Simulation summary

r²SCAN+rVV10 with HSE06 band edges gives R-3m CaCN2(01-12) on R-3m Sb2Te3(0001) a valence band lineup (CaCN2 measured from Sb2Te3) of -0.845 eV and a conduction band lineup (CaCN2 measured from Sb2Te3) of 3.80 eV. r²SCAN+rVV10 predicts that Pd(100) [Fm-3m] deposited on Cu2O(110) [Pn-3m] (remark: this method failed a lab check: work of separation) has an ideal work of separation of 2.10 J/m^2. r²SCAN+rVV10 gives La2O3(0001) [P-3m1] deposited on BN(0001) [P6_3/mmc] an ideal work of separation of 0.376 J/m^2, a minimum interfacial distance of 3.03 Å and an interfacial dipole energy of 0.388 eV. r²SCAN+rVV10 gives SrTiO3(100) [Pm-3m] deposited on PtGeSe(010) [Pca2_1] a minimum interfacial distance of 3.25 Å. r²SCAN+rVV10 with HSE06 band edges predicts that AgInS2(101) [I-42d]/InSe(0001) [R3m] has a valence band lineup (AgInS2 measured from InSe) of -0.370 eV and a conduction band lineup (AgInS2 measured from InSe) of -0.0404 eV. r²SCAN+rVV10 predicts that Sm(0001) [P6_3/mmc] deposited on Cr(111) [Im-3m] has an ideal work of separation of 3.26 J/m^2, a minimum interfacial distance of 2.65 Å and a contact potential difference Φ(Sm) − Φ(Cr) of -0.383 eV. r²SCAN+rVV10 predicts that Ag(100) [Fm-3m] deposited on InPS4(100) [I-4] (remark: this method failed a lab check: work of separation) has an ideal work of separation of 0.958 J/m^2. r²SCAN+rVV10 with HSE06 band edges predicts that Fm-3m Al(111) on P-3m1 MgBe2N2(0001), fit 4 (remark: this method failed a lab check: a barrier's change between two metals on one substrate) has a Schottky barrier Φn of 2.60 eV and a Schottky barrier Φp of 2.83 eV. In experiments on Pt on CdS, the Schottky barrier for electrons is 1.1 eV (n-type). r²SCAN with HSE06 band edges predicts that the Pt/CdS(10-10) metal-semiconductor junction (remark: this method failed a lab check: a barrier's change between two contacts on one III–V crystal; this method failed a lab check: a barrier's change between two nitrides or other such compounds on Si or Ge) has a Schottky barrier Φn of 0.452 eV and a Schottky barrier Φp of 1.71 eV. r²SCAN gives Au3Pt deposited on amorphous Al2O3 (remark: a learned potential made the glass) a vacuum WF of the gate electrode with the dielectric removed of 5.32 eV and an unrelaxed W_sep of 0.669 J/m^2. r²SCAN+rVV10 predicts that 2L-Pd2TlSe3 (remark: this method failed a lab check: normal stiffness) has an out-of-plane interlayer stiffness of 75.0 GPa/nm. r²SCAN+rVV10 predicts that F-43m CdSe(110) on Pca21 ZrO2(110) has an ideal work of separation of 0.765 J/m^2, a minimum interfacial distance of 2.16 Å and an interfacial dipole energy of 1.15 eV. r²SCAN+rVV10 with HSE06 band edges predicts that Bi2Se3O10(100) [C2/c]/Ge4As2Te7(0001) [R-3m] has a valence band lineup (Bi2Se3O10 measured from Ge4As2Te7) of -4.45 eV. r²SCAN+rVV10 predicts that Cu2GeTe3(010) [Imm2] deposited on PbSe(100) [Fm-3m] (remark: this method failed a lab check: work of separation) has an ideal work of separation of 0.416 J/m^2. r²SCAN+rVV10 with HSE06 band edges predicts that C(0001) [P6_3/mmc] on MgPdF6(21-3-2) [R-3], coincidence cell 2 (remark: this method failed a lab check: a barrier's change between two metals on one substrate) has a Schottky barrier Φn of 0.537 eV and a Schottky barrier Φp of 3.70 eV. r²SCAN+rVV10 gives CaS(100) [Fm-3m] deposited on AgLaOS(001) [P4/nmm], coincidence cell 2 a minimum interfacial distance of 2.46 Å and an interfacial dipole energy of -0.384 eV. r²SCAN predicts that Ta2NiBe16 [R3m] has a formation energy from the elements of -0.25 eV/atom. r²SCAN gives a (210)-oriented surface of Mn3FeP4 [Pm] a surface formation energy of 1.39 J/m^2. r²SCAN+rVV10 gives Si2N2O(110) [Cmc2_1] deposited on ZrO2(110) [Fm-3m] an ideal work of separation of 2.37 J/m^2, a minimum interfacial distance of 1.64 Å and an interfacial dipole energy of 1.94 eV. r²SCAN+rVV10 with HSE06 band edges gives a WSe2/PtSe2 van der Waals heterostructure (remark: this method failed a lab check: barrier for holes) a valence band lineup (PtSe2 measured from WSe2) of -0.544 eV. r²SCAN+rVV10 with HSE06 band edges predicts that CsAu(100) [Pm-3m]/Te(10-10) [P3_121] has a valence band lineup (CsAu measured from Te) of -0.750 eV and a conduction band lineup (CsAu measured from Te) of -0.0919 eV. r²SCAN+rVV10 gives Sb(0001) [R-3m] deposited on La2O3(0001) [P-3m1] a minimum interfacial distance of 3.19 Å and an interfacial dipole energy of 0.362 eV. r²SCAN+rVV10 with HSE06 band edges gives AgYTe2(100) [P-42_1m]/Ca2Si(100) [Pnma] a valence band lineup (AgYTe2 measured from Ca2Si) of -1.24 eV and a conduction band lineup (AgYTe2 measured from Ca2Si) of -0.475 eV. r²SCAN+rVV10 gives YSi(001) [Cmcm] deposited on HoTl(110) [Pm-3m] an ideal work of separation of 1.97 J/m^2, a minimum interfacial distance of 2.75 Å and a contact potential difference Φ(YSi) − Φ(HoTl) of -0.530 eV.